AFQMC on the volume (with the RPA's size correction and r2SCAN+rVV10's curve) gives CsZnSb (P-6m2) a volume by AFQMC of 35.58 Å³ per atom.